We ran LAK on r2SCAN geometries on an O atom (bonded to 2 In and 1 Ga; 2.83 Å from the defect) at an O vacancy holding two H (charge +2; as one H on metal and a hydroxyl; the missing O was bonded to 3 In and 1 Ga; nearest metals In at 2.0 Å, In at 2.2 Å, Ga at 2.4 Å, In at 2.8 Å and In at 3.8 Å) in amorphous In-Ga oxide (In:Ga = 1:1) (remark: such values missed their lab check; a learned potential made the glass) and found that its electric quadrupole coupling constant C_Q of the O-17 nucleus is 4.88 MHz.
When a short-circuited MIM structure (insulator: wurtzite AlN(0001), electrodes: TiC(110)) (8 cation layers thick, rock-salt TiC strained to match the film, single domain) is calculated with PBEsol with a finer k-mesh on r2SCAN+rVV10 geometries (remark: the same calculation in HSE06 missed its lab check; an electrode reconstructed; an interface reacted), the electron Schottky barrier height with polarization pointing away from the interface is 2.22 eV, the electron SBH at the interface on the head side of the polarization vector is 1.84 eV, the p-type SBH (polarization away from the interface) is 1.98 eV and the p-type Schottky barrier with polarisation pointing towards the interface is 2.37 eV.
We ran LAK on r2SCAN geometries on an O atom (neighbours Ga at 1.85 Å (which has 4 O), Ga at 1.90 Å (3 O), In at 2.16 Å (5 O); 2.93 Å from the defect) at an O vacancy (charge 0; the missing O was bonded to 1 In, 1 Ga and 1 Zn; nearest metals Ga at 1.6 Å, Zn at 1.6 Å, In at 1.9 Å, Ga at 3.5 Å and Ga at 3.6 Å) in amorphous InGaZnO4 (cooled at 3 K/ps) (remark: such values missed their lab check; a learned potential made the glass) and found that its electric quadrupole coupling constant C_Q of the O-17 nucleus is 5.37 MHz and its asymmetry parameter η of the electric field gradient tensor is 0.56.
When an adlayer of HfCp on Si-terminated HfSi(210) (axes b < c < a) (2.14 nm² cell) is calculated with RPBE//rev-vdW-DF2 (remark: not checked against measurements; lies above a mixture of thinner and denser layers in rev-vdW-DF2), the mean formation energy per adsorbate at 1.4 per nm², against Hf(s), CH₄(g) and H₂(g) is 5.80 eV, the mean formation energy per adsorbate at 1.9 per nm², against Hf(s), CH₄(g) and H₂(g) is 5.71 eV, the mean formation energy per adsorbate at 2.3 per nm², against Hf(s), CH₄(g) and H₂(g) is 5.89 eV and the mean formation energy per adsorbate at 2.8 per nm², against Hf(s), CH₄(g) and H₂(g) is 5.82 eV.
We ran CCSD(T)//ωB97X-D3(BJ) on the gas-phase oxidative addition IrCp(CO) + Cl2 → IrCpCl2(CO) (remark: the same calculation in ωB97M-V missed its lab check on transition metals' reaction enthalpies; strong spin-orbit coupling is left out) and found that its enthalpy of reaction at 298 K is -414.8 kJ/mol.
We ran r2SCAN+rVV10 on rev-vdW-DF2 geometries on an ordered monolayer of the alkyne C6H10 (R-C≡CH → RCC* + ½ H2, R = butyl) on clean NiAl(110) (grafting density 3.46 molecules/nm², 2 per simulation cell) (remark: not checked against measurements) and found that its reaction energy per molecule relative to the uncoated surface and gas-phase molecules (negative = favorable) is -1.64 eV and its work function Φ of the uncoated substrate is 4.88 eV.
When a W interstitial in B-niobium pentoxide in C2/c, No. 15 is calculated with r2SCAN with HSE06 band edges (remark: a lower state may be missing; a further charge may be stable; the guest may have taken a host atom's site), the q_max (stable charge states) is 6 e.
When the elementary step SiHI₃(ads) → SiHI₂(ads) + I(ads) on PF₃-precovered (2.9 nm⁻²) δ-Ni₂Si(100) with Ni termination, indexed in the b < a < c setting (supercell area of 1.05 nm²) is calculated with harmonic transition-state theory on rev-vdW-DF2 (remark: this method missed its lab check on clean surfaces' barriers; the layer rearranges into a higher form than its reference, and a lower one may exist; an adsorbate has partly split; an adsorbed state may be short-lived), the log10 of the rate constant of the forward reaction in s⁻¹ at 200 °C is 9.4, the log10 of the rate constant of the forward reaction in s⁻¹ at 300 °C is 10.0 and the log10 of the rate constant of the forward reaction in s⁻¹ at 400 °C is 10.3.
We ran rev-vdW-DF2 on the splitting of an adsorbed H₂O₂ molecule into 2 OH adspecies on Mo(110) (remark: this method missed its lab check; no saddle, as the path falls straight to the products; a reactant or product has no intact minimum) and found that its energy of the highest point on the proposed path relative to the gas-phase reactant is -0.87 eV.
When SiH₃CH₃* → SiH₂CH₃* + H* on Ni/Si-terminated NiSi(111) with 5.2 preadsorbed CH₃ per nm² (supercell area of 1.16 nm²) is calculated with RPBE//rev-vdW-DF2 (remark: not checked against measurements), the Δ_rE for separately adsorbed species is 0.59 eV.
We ran RPBE//rev-vdW-DF2 on the cleavage of AlHCl* into AlCl* and H* on Al/Cu-terminated η2-CuAl(001) (setting with b shortest and a longest) (remark: this method puts whole depositions too far uphill) and found that its Δ_rE for separately adsorbed species is 0.37 eV.
We ran r2SCAN+rVV10 on FE Hf₀.₅Zr₀.₅O₂(001) (Pca2_1) between Si-terminated CoSi₂(001) plates with no voltage across them (8 cation planes thick, ordered alloy, fluorite-type CoSi2 strained to fit the film, abrupt single-domain model, polarization counted from cubic fluorite, with 1 O added for each outermost cation at its top interface, polarized away from the top interface) (remark: not checked against measurements) and found that its average out-of-plane polar cation–anion displacement in the bulk is 0.29 Å.
When Ge(100)-(2×1) passivated with one H per dimer atom (two per dimer) at an adsorbed HCl coverage of 2.3 per nm² (1.28 nm² supercell) is calculated with r2SCAN+rVV10 (remark: a rebuilt layer, which a real surface needn't reach; from a provisional projection), the avg. ICOHP(Ge–Ge) of intact backbonds before modification (lifted surface Ge bound to 1 added H) is -4.79 eV and the bond-averaged ICOHP of the back bonds to Ge left intact by the modification (modified surface, outwardly displaced surface Ge bound to 1 added H) is -5.37 eV.
We ran HISS on the Ga_As defect near the HfO₂-on-GaAs(110) interface (3.1 Å deep in GaAs, measured from interface 1 (upper (110) face of GaAs against HfO₂), 4 Ga neighbours) (remark: one site in one model; includes a wider rearrangement of the stack; not converged with the cell's size; the same calculation in HSE06 missed its lab check) and found that its defect transition level (+2/0) above E_V of GaAs is 0.31 eV.
We ran DLPNO-CCSD(T)/CBS//B3LYP-D4 plus ωB97M-V/SMD solvation on the aqueous cleavage of the Si-H bond of Si(OSiH3)(SiH3)2-H (a cluster model of silicon's native oxide) by acid hydrolysis with H3O⁺ (3 further explicit waters, etchant at 1 mol/L, direct path with no adduct) (remark: this method missed its lab check; a structure keeps a stray imaginary mode; probably too high, as the hydronium must stay beside the bond) and found that its Gibbs free energy of activation for Si–O bond formation, Si–H bond cleavage and 3 H transfers at 25 °C relative to the separated reactants is 140.6 kJ/mol.
When one impact of a neutral 25 eV Kr atom on reconstructed F-terminated amorphous SiO₂ (at normal incidence, lateral offsets 0.56 Å from F (1.4 Å down from the top) and 0.92 Å from Si (2.3 Å down from the top), surface at 0 K) is calculated with r2SCAN molecular dynamics (remark: not checked against measurements; the total energy wasn't well conserved; the slab is thin for this impact; one trajectory, not a mean; a learned potential made the glass), the E_kin(reflected Kr) is 1.78 eV and the retained energy fraction of reflected Kr is 7.1 %.
When 2L MgCl₂ with parallel AbC BcA stacking (anion positions in capital letters, lowest atomic plane first) is calculated with rev-vdW-DF2 with spin-orbit coupling (remark: not checked against measurements), the VBM with respect to the top-side vacuum level (at 0.20 of the way from Γ to M) is -8.307 eV, the layer 1 contribution to the VBM (layers counted from the bottom) is 50 %, the layer 2 contribution to the VBM (layers counted from the bottom) is 50 %, the conduction band minimum at Γ relative to the top vacuum level is -2.556 eV, the layer 1 contribution to the CBM (layers counted from the bottom) is 50 % and the layer 2 contribution to the CBM (layers counted from the bottom) is 50 %.
We ran HSE06-D3(BJ)//r2SCAN+rVV10 on the etch reaction ScF3(s) + 2 iPrOH(g) → ScF(OiPr)2(g) + 2 HF(g) of bulk ScF3 in Pm-3m (remark: only r2SCAN+rVV10 has a lab check's verdict) and found that its energy of the overall reaction per atom removed is 4.61 eV.
We ran optB88-vdW on rev-vdW-DF2 geometries on an ordered monolayer of the phosphonic acid C12H27O3P (R-PO(OH)2 → RPO3H* + ½ H2, R = dodecyl) on clean Cu(110) (grafting density 3.19 molecules/nm², 2 per simulation cell) (remark: not checked against measurements; noisy by about 0.05 eV) and found that its work function Φ of the uncoated substrate is 4.78 eV.
When a loss peak (mostly the C-H stretch of CH2 bonded to C and three Ru; the higher in wavenumber of 2 such) in the infrared difference spectrum (after less before, reacting groups only, field normal to the surface, 20 cm-1 line width) of the step Et* + H* → C2H6 (earlier: C2H6 dissociates at a bond to H) on clean Ru(0001) (1.0 nm² surface cell) is calculated with r2SCAN+rVV10 (remark: not checked against measurements; the product may have lower forms), the lost infrared intensity, normalised to one cell and quoted for a single line of matching height is 1.9 km/mol.
We ran HSE06 on r2SCAN geometries on a Zn atom (bonded to 4 O; 3.37 Å from the defect) at an O vacancy with one H 2.2 Å away (charge -1; as H on metal; the missing O was bonded to 1 In and 2 Ga; the metals nearest to the vacant site are Ga at 1.0 Å, Ga at 1.8 Å, In at 2.7 Å, In at 3.0 Å and Zn at 3.4 Å) in amorphous indium gallium zinc oxide with an atomic ratio of In:Ga:Zn = 2:1:1 (remark: such values missed their lab check; a learned potential made the glass; metals trap two of the electrons, and in HSE06 such forms are almost never as stable as charge +1) and found that its QCC C_Q for Zn-67 is -11.3 MHz.
We ran r2SCAN on HSE06 geometries on the complex formed by Y substituting for Hf and an O vacancy in ferroelectric orthorhombic hafnium oxide (charge +2, spin 1/2, on the O site with 3 Hf at a mean 2.10 Å, about C1 symmetry, nucleus: Hf with 7 O at 2.05 to 2.21 Å, 2.13 Å from the atom with the most spin) (remark: the electron may be partly the host's own) and found that its ∫(ρ↑ − ρ↓) dV over the atom's Voronoi cell is -0.017 electrons.
We ran ωB97X-D3(BJ) on the TS for the homogeneous vapor-phase exchange of ligands that converts W(CH₃)₃Br₂ and Al(CH₃)₃ into W(CH₃)₄Br and Al(CH₃)₂Br (on the doublet potential energy surface, step 1 of 2) and found that its imaginary frequency ν‡ (absolute value) is 39 1/cm, its Hirshfeld partial charge summed over the first reactant's atoms is 0.28 e and its excess of spin-up over spin-down electrons on the first reactant's atoms is 0.98.
When the complex formed by Sb substituting for Sn and Zn substituting for Sn in rutile tin dioxide (charge 0, spin 1/2, about Cs symmetry, nucleus: Sn with 6 O at 2.00 to 2.13 Å, 2.13 Å from the atom with the most spin) is calculated with DD-PBE0 on HSE06 geometries (remark: the isotropic part lacks core polarization), the isotropic ¹¹⁹Sn hyperfine coupling constant A_iso is 144 MHz and the anisotropic ¹¹⁹Sn hyperfine coupling constant b (A∥ = a + 2b) is 5.45 MHz.
We ran r2SCAN meta-GGA on carbon on the silicon sublattice at the Si core of a vacancy-type Frank partial in silicon carbide (SiC) in P6₃mc, No. 186 (4H polytype, b = 1/4[0001], ξ along ⟨11-20⟩, faulted (0001) plane, lowest-energy core among those searched, 12.3 Å line length per defect) (remark: this method missed its lab check in Si) and found that its defect–dislocation interaction energy at defect charge q = 0, with attraction counted as positive is 1.75 eV.
When an O atom (of a hydroxyl; neighbours Ga at 2.02 Å (which has 6 O), In at 2.26 Å (5 O), In at 2.35 Å (7 O); H at 0.994 Å; 0.99 Å from the defect) at interstitial H (charge -1; as a hydroxyl; nearest metals Ga at 2.3 Å, Ga at 2.5 Å, In at 2.5 Å, Ga at 2.9 Å and In at 3.0 Å) in amorphous indium gallium oxide with an atomic In:Ga ratio of 1:2 is calculated with LAK on r2SCAN geometries (remark: such values missed their lab check; a learned potential made the glass; metals trap two of the electrons, and in HSE06 such forms are almost never as stable as charge +1; includes a lasting rearrangement of the glass), the electric quadrupole coupling constant C_Q of the O-17 nucleus is -4.44 MHz and the asymmetry parameter η of the electric field gradient tensor is 0.54.
When Si–N bond cleavage in Si(CH₃)₃-NHSiH₃ (SiCN cluster model) by HF with H₃PO₄ in aqueous solution (adduct-free direct pathway, 1 M etchant as a preformed complex, 3 added explicit waters) is calculated with r2SCAN-D4/SMD//B3LYP-D4 (remark: this method missed its lab check; a lower path may exist; ωB97M-V's Si-N barriers are far below those from measured etch rates), the Gibbs energy of activation at 25 °C taken as the largest increase from the reactants or any preceding minimum is 32.6 kJ/mol and the log10 of the reaction rate per bond in 1/s from the Eyring equation at 25 °C with the preassociated etchant complex at 1 M is 7.1.
We ran HSE06 hybrid DFT on O vacancy with 2 added F atoms near the amorphous HfO₂/amorphous SiO₂ interface (depth in a-HfO₂ = 2.0 Å, relative to interface 1) (remark: one site in one model; the defect moves or rebonds away from this site; a lower structure may be missing; not checked against measurements) and found that its binding energy (positive if bound) relative to 2 separate atoms of interstitial F 4.7 Å into the amorphous HfO₂, Fermi level at the VBM of amorphous HfO₂ is 4.33 eV and its binding energy, positive = bound, referenced to 2 separate F interstitial atoms 4.7 Å into the amorphous HfO₂, at E_F = E_mid(a-HfO₂) is 2.12 eV.
We ran r2SCAN meta-GGA on an Au interstitial in boron nitride (BN) in F4̄3m, No. 216 (most stable configuration on the diffusion path) (remark: not checked against measurements) and found that its relaxation volume for q = +1, E_F at the VBM is 24.7 Å^3 and its relaxation volume at charge +1, Fermi level at the bottom of the conduction band is 25.2 Å^3.
We ran ωB97M-V/SMD//B3LYP-D4 on neutral Ta–O bond hydrolysis in TaO(OH)₂–OTaO(OH)₂ (Ta₂O₅ cluster model) in water (hydrolysis in pure water, 3 additional explicit water molecules) (remark: this method missed its lab check; the metal has fewer neighbors than in many solids, so may react far more easily than its film; the metal may hold too few waters; ωB97M-V's barriers on metals are below measured ones; forms with a further bridge, which can be much lower, were left out) and found that its gas-phase electronic energy component of the Gibbs free energy of activation at 25 °C is 98.4 kJ/mol, its continuum solvation contribution to ΔG‡ at 25 °C is -41.0 kJ/mol, its ZPE contribution to ΔG‡ at 25 °C is -2.6 kJ/mol, its thermal enthalpy contribution to ΔG‡ at 25 °C is -2.5 kJ/mol and its entropic contribution (−TΔS‡) to the Gibbs free energy of activation at 25 °C is 3.7 kJ/mol.
We ran harmonic transition-state theory on optB88-vdW//rev-vdW-DF2 on the reaction cyclo[CCHCHCHCHCH]* → cyclo[CCCHCHCHCH]* + H* on Si-terminated Mo₅Si₃(110) (remark: the same calculation in rev-vdW-DF2 missed its lab check on barriers) and found that its log10 of the rate constant of the forward reaction in s⁻¹ at 200 °C is 4.5, its log10 of the rate constant of the forward reaction in s⁻¹ at 300 °C is 5.9, its log10 of the rate constant of the forward reaction in s⁻¹ at 400 °C is 6.9 and its log₁₀(k_−1/s⁻¹), reverse step, per site with θ = 1 for each reacting adsorbate, T = 300 °C is 1.2.
We ran r2SCAN + a Boltzmann size-effect model on CoYGe₂ in Cmcm, No. 63 (J ∥ [100] on (001), single crystal, Fuchs-Sondheimer-type diffuse surfaces with p = 0) (remark: not checked against measurements; its bulk resistivity comes from a calculation that missed its lab check) and found that its ρ(295 K) of a square wire, w = h = 5 nm is 39.0 μΩ·cm, its ρ(295 K) of a square wire, w = h = 10 nm is 27.5 μΩ·cm and its ρ(295 K) of a square wire, w = h = 20 nm is 22.0 μΩ·cm.